Simulation summary

[HSE06 on r²SCAN geometries] a-InGaZnO4 cooled at a rate of 3 × 10¹² K/s, O atom (bonded to 1 In, 1 Ga and 1 Zn; to 1 In and 1 Ga without the defect; 2.62 Å from the defect) at an O vacancy holding two H (charge 0; as two H on metals; the missing O was bonded to 2 In, 1 Ga and 1 Zn; nearest metals Ga at 1.7 Å, Zn at 2.0 Å, In at 2.2 Å, In at 2.6 Å and Zn at 3.3 Å) (remark: such values missed their lab check; a learned potential made the glass): quadrupole coupling C_Q of ¹⁷O = 4.26 MHz
[DFT (r2SCAN)] amorphous 4:2:3 indium-gallium-zinc oxide, O atom (bonded to 1 In and 2 Ga; 3.75 Å from the defect) at an O vacancy holding one H (charge +1; as H on metal; the missing O was bonded to 3 In; nearest metals In at 2.0 Å, In at 2.2 Å, In at 2.2 Å, Ga at 3.0 Å and Zn at 3.1 Å) (remark: such values missed their lab check; a learned potential made the glass): quadrupole coupling C_Q of ¹⁷O = 4.68 MHz, field-gradient asymmetry η = 0.39
[LAK on r²SCAN geometries] a-In-Ga-O (cation ratio In:Ga = 3:1), O atom (bonded to 3 In; 2.66 Å from the defect) at an O vacancy (charge 0; the missing O was bonded to 2 In and 1 Ga; nearest metals Ga at 1.6 Å, In at 2.0 Å, In at 2.6 Å, In at 2.9 Å and In at 3.7 Å) (remark: such values missed their lab check; a learned potential made the glass): quadrupole coupling C_Q of ¹⁷O = 3.42 MHz
[HSE06 on r²SCAN geometries] amorphous In-Ga-Zn oxide (In:Ga:Zn = 2:1:1), O atom (bonded to 3 In and 1 Ga at 1.93 to 2.44 Å), defect-free, quenched sample 4 (remark: such values missed their lab check; a learned potential made the glass): quadrupole coupling C_Q of ¹⁷O = -1.86 MHz
[DFT (r2SCAN)] amorphous In-Ga-Zn oxide (In:Ga:Zn = 10:1:1), O atom (bonded to 2 In and 1 Ga; 2.94 Å from the defect) at an O vacancy (charge 0; the missing O was bonded to 3 In; nearest metals In at 1.4 Å, In at 2.1 Å, In at 2.2 Å, In at 3.2 Å and In at 3.6 Å) (remark: such values missed their lab check; a learned potential made the glass): quadrupole coupling C_Q of ¹⁷O = 5.55 MHz, field-gradient asymmetry η = 0.44
[HSE06 on r²SCAN geometries] a-In-Ga-O (cation ratio In:Ga = 1:1), O atom (bonded to 2 In and 2 Ga; 3.01 Å from the defect) at an O vacancy holding one H (charge +1; as H on metal; the missing O was bonded to 4 In; nearest metals In at 2.2 Å, In at 2.3 Å, In at 2.4 Å, In at 2.5 Å and In at 3.7 Å) (remark: such values missed their lab check; a learned potential made the glass): quadrupole coupling C_Q of ¹⁷O = 2.65 MHz
[DFT (r2SCAN)] amorphous In-Ga-Zn oxide (In:Ga:Zn = 1:1:4), O atom (bonded to 1 In and 3 Zn at 1.90 to 2.46 Å), defect-free, quenched sample 1 (remark: such values missed their lab check; a learned potential made the glass): quadrupole coupling C_Q of ¹⁷O = 2.38 MHz, field-gradient asymmetry η = 0.55
[DFT (r2SCAN)] amorphous In-Ga oxide (In:Ga = 2:1), O atom (bonded to 3 In and 1 Ga; 3.37 Å from the defect) at an O vacancy (charge 0; the missing O was bonded to 3 In and 1 Ga; nearest metals In at 1.7 Å, In at 2.0 Å, Ga at 2.2 Å, In at 2.7 Å and Ga at 3.3 Å) (remark: such values missed their lab check; a learned potential made the glass; includes a lasting rearrangement of the glass): quadrupole coupling C_Q of ¹⁷O = 2.26 MHz, field-gradient asymmetry η = 0.33
[HSE06 on r²SCAN geometries] amorphous 4:1:1 indium-gallium-zinc oxide, O atom (neighbours In at 2.06 Å (which has 4 O), Ga at 2.14 Å (5 O), In at 2.19 Å (5 O), Zn at 2.28 Å (5 O); 2.59 Å from the defect) at an O vacancy (charge +2; the missing O was bonded to 3 In and 1 Ga; nearest metals In at 2.2 Å, In at 2.4 Å, Ga at 2.6 Å, In at 2.8 Å and In at 3.8 Å) (remark: such values missed their lab check; a learned potential made the glass; the sign means little, as η is near 1): quadrupole coupling C_Q of ¹⁷O = 4.10 MHz, field-gradient asymmetry η = 0.92
[DFT (r2SCAN)] amorphous 3:1:2 indium-gallium-zinc oxide, O atom (bonded to 1 In and 3 Zn; 3.48 Å from the defect) at an O vacancy holding one H (charge -1; as H on metal; the missing O was bonded to 3 In and 1 Zn; nearest metals In at 1.7 Å, In at 2.1 Å, In at 2.5 Å, In at 2.7 Å and Zn at 3.7 Å) (remark: such values missed their lab check; a learned potential made the glass; it may ionize in a larger cell; metals trap two of the electrons, and in HSE06 such forms are almost never as stable as charge +1): quadrupole coupling C_Q of ¹⁷O = 2.44 MHz, field-gradient asymmetry η = 0.18
[HSE06 on r²SCAN geometries] Ga2O3 in the amorphous phase, O atom (neighbours Ga at 1.86 Å (which has 4 O), Ga at 1.89 Å (5 O), Ga at 1.98 Å (4 O); 2.69 Å from the defect) at interstitial H (charge -1; as H on metal; nearest metals Ga at 1.6 Å, Ga at 2.3 Å, Ga at 2.6 Å, Ga at 2.7 Å and Ga at 3.1 Å) (remark: such values missed their lab check; a learned potential made the glass; usually not the lowest form at this charge; includes a lasting rearrangement of the glass): quadrupole coupling C_Q of ¹⁷O = 5.06 MHz, field-gradient asymmetry η = 0.69
[HSE06 on r²SCAN geometries] amorphous 1:1:2 indium-gallium-zinc oxide, O atom (bonded to 1 Ga and 2 Zn; 3.40 Å from the defect) at an O vacancy (charge +2; the missing O was bonded to 2 In and 2 Zn; nearest metals Zn at 2.1 Å, In at 2.1 Å, In at 2.5 Å, Zn at 2.7 Å and Zn at 3.3 Å) (remark: such values missed their lab check; a learned potential made the glass): quadrupole coupling C_Q of ¹⁷O = 5.09 MHz
[HSE06 on r²SCAN geometries] amorphous 2:1:2 indium-gallium-zinc oxide, O atom (bonded to 2 In and 2 Ga; 2.94 Å from the defect) at an O vacancy holding two H (charge +2; as one H on metal and a hydroxyl; the missing O was bonded to 1 In, 1 Ga and 2 Zn; nearest metals Zn at 1.8 Å, Zn at 2.0 Å, Ga at 2.2 Å, In at 2.9 Å and Zn at 3.3 Å) (remark: such values missed their lab check; a learned potential made the glass; the sign means little, as η is near 1): quadrupole coupling C_Q of ¹⁷O = 1.27 MHz
[DFT (r2SCAN)] amorphous 2:2:1 indium-gallium-zinc oxide, O atom (bonded to 2 In and 1 Ga; 3.91 Å from the defect) at interstitial H (charge -1; as H on metal; nearest metals In at 1.9 Å, In at 2.0 Å, In at 2.2 Å, Zn at 2.9 Å and Ga at 3.2 Å) (remark: such values missed their lab check; a learned potential made the glass; usually not the lowest form at this charge): quadrupole coupling C_Q of ¹⁷O = 6.10 MHz, field-gradient asymmetry η = 0.52
[LAK on r²SCAN geometries] amorphous 1:3:2 indium-gallium-zinc oxide, O atom (bonded to 1 In and 2 Ga; 3.21 Å from the defect) at interstitial H (charge -1; as a hydroxyl; nearest metals Zn at 2.4 Å, Zn at 2.5 Å, Ga at 2.5 Å, Zn at 2.8 Å and In at 3.1 Å) (remark: such values missed their lab check; a learned potential made the glass; metals trap two of the electrons, and in HSE06 such forms are almost never as stable as charge +1; includes a lasting rearrangement of the glass): quadrupole coupling C_Q of ¹⁷O = 3.15 MHz
[r²SCAN with semicore states] amorphous Ga-Zn oxide (Ga:Zn = 1:5), O atom (bonded to 1 Ga and 2 Zn at 1.83 to 2.00 Å), defect-free, quenched sample 2 (remark: such values missed their lab check; a learned potential made the glass): quadrupole coupling C_Q of ¹⁷O = 4.92 MHz